Calculated properties

At the r²SCAN level, RhAg2Zn5 in I4/mmm shows a formation energy per atom of -0.2 eV atom⁻¹.
At the HSE06 level, Sc2Pt3Sn in P-3m1 (remark: doubtful: it includes the strain energy of another functional's geometry) shows a formation energy per atom of -1.2 eV atom⁻¹.
According to r²SCAN, Ca2Ag3Au5P4 in Pm has a formation energy per atom of -0.4 eV atom⁻¹.
According to r²SCAN, BiAs7Se12 in Pm has a formation energy per atom of -0.1 eV atom⁻¹.
At the r²SCAN level, Ag3Cu2 in I4/mmm shows a formation energy per atom of 0.1 eV atom⁻¹.
According to PBEsol, Y4HfC4N in I4/m has a formation energy per atom of -0.5 eV atom⁻¹.
At the BEEF-vdW level, Sn5CdTeSe5 in Cm (remark: doubtful: it includes the strain energy of another functional's geometry) shows a formation energy per atom of -0.4 eV atom⁻¹.
At the HSE06 level, Cd5Zn2Se7 in R3m shows a formation energy per atom of -0.8 eV atom⁻¹.